Calculations on Bi2S2Te (R-3m) with r²SCAN+rVV10 yield a ΔE_f of -0.35 eV atom⁻¹.
Calculations on W4Te3S5 (Pm) with r²SCAN+D3(BJ) yield a ΔE_f of -0.57 eV atom⁻¹.
With rev-vdW-DF2, we obtain for Al₅PdRh₄ (P4/mmm, tetragonal) (remark: doubtful: it includes the strain energy of another functional's geometry) a ΔE_f of -1.00 eV atom⁻¹.
Calculations on Ba4SeSTe2 (Pmm2) with DFT-PBEsol yield a ΔE_f of -1.92 eV atom⁻¹.
Calculations on Mo₂WGe₆ (Fmmm, orthorhombic) with MS1 (remark: doubtful: it includes the strain energy of another functional's geometry) yield a ΔE_f of -0.16 eV atom⁻¹.
Calculations on SnIrS₄ (P2/m, monoclinic) with rVV10 yield a ΔE_f of -0.49 eV atom⁻¹.
Calculations on GaLaTeSe (Pm, monoclinic) with DFT (r2SCAN) yield a ΔE_f of -1.39 eV atom⁻¹.
With DFT-PBEsol, we obtain for InAgPdRh (F4̄3m, cubic) a ΔE_f of -0.26 eV atom⁻¹.
Calculations on WV₄ (R3̄m, rhombohedral) with hybrid DFT (HSE06) (remark: doubtful: it includes the strain energy of another functional's geometry) yield a ΔE_f of -0.03 eV atom⁻¹.
Calculations on Ta6Nb5 (C2/m) with PET-OMAD-S (machine-learned potential) yield a ΔE_f of 0.00 eV atom⁻¹.
Calculations on Ti6Co5Ir (Immm) with DFT (r2SCAN) yield a ΔE_f of -0.54 eV atom⁻¹.
With DFT (r2SCAN), we obtain for LaMn2GeSi (I4mm) (remark: doubtful) a ΔE_f of -0.60 eV atom⁻¹.
Calculations on ZrS₂I₂ (P1̄, triclinic) with r²SCAN+D3(BJ) yield a ΔE_f of -1.31 eV atom⁻¹.
Calculations on Rh₃V₂ (Immm, orthorhombic) with r²SCAN+SOC yield a ΔE_f of -0.38 eV atom⁻¹.
Calculations on PdNiMg₂O₆ (R3, rhombohedral) with TM yield a ΔE_f of -1.54 eV atom⁻¹.
With DFT (r2SCAN), we obtain for Rh₈RuOs (P2/m, monoclinic) a ΔE_f of 0.01 eV atom⁻¹.
With TM, we obtain for GaZnIr₂ (P4/mmm, tetragonal) (remark: doubtful: it includes the strain energy of another functional's geometry) a ΔE_f of -0.39 eV atom⁻¹.
With DFT-PBEsol, we obtain for InNa₃Sb₂ (P2₁/c, monoclinic) a ΔE_f of -0.37 eV atom⁻¹.
With DFT (r2SCAN), we obtain for ordered Hf₀.₅Ti₀.₅Ni₄ (P4/m, tetragonal) a ΔE_f of -0.26 eV atom⁻¹.
Calculations on Al₆Pd₄Nb₃Hf₃ (Amm2, orthorhombic) with DFT (r2SCAN) yield a ΔE_f of -0.41 eV atom⁻¹.
Calculations on AlInSe₃ (Cc, monoclinic) with DFT (r2SCAN) yield a ΔE_f of -0.85 eV atom⁻¹.
With PET-MAD-S 1.6+D3(BJ) (machine-learned potential), we obtain for GaAlIn₂SSe₃ (Pm, monoclinic) a ΔE_f of -0.75 eV atom⁻¹.
With r²SCAN+D3(BJ)-ATM+SOC, we obtain for CuGe2As3 (Cc) (remark: doubtful: it includes the strain energy of another functional's geometry) a ΔE_f of -0.06 eV atom⁻¹.
With DFT (r2SCAN), we obtain for BiCdKCl₆ (P312, trigonal) a ΔE_f of -1.50 eV atom⁻¹.
With DFT (r2SCAN), we obtain for HfSrBaS₄ (Cmmm, orthorhombic) a ΔE_f of -2.19 eV atom⁻¹.
Calculations on NbSe₂IBr (P1̄, triclinic) with MACE-MPA-0+D3(BJ) (machine-learned potential) yield a ΔE_f of -0.86 eV atom⁻¹.
With DFT (r2SCAN), we obtain for BeCN₂ (I4̄m2, tetragonal) a ΔE_f of -0.57 eV atom⁻¹.
With DFT-PBEsol, we obtain for La2PtSe (R-3m) a ΔE_f of -1.48 eV atom⁻¹.
With DFT-PBEsol, we obtain for Cu₂AuLa (R3m, rhombohedral) a ΔE_f of -0.32 eV atom⁻¹.
Calculations on HfTaS2Se2 (Cm) with rVV10 yield a ΔE_f of -1.18 eV atom⁻¹.
With MACE-MPA-0 (machine-learned potential), we obtain for Hg₄Pd₃Zr (I4/mmm, tetragonal) a ΔE_f of -0.09 eV atom⁻¹.
With SCAN+rVV10, we obtain for Lu₄Ag₃LiTe₈ (P3̄m1, trigonal) a ΔE_f of -1.01 eV atom⁻¹.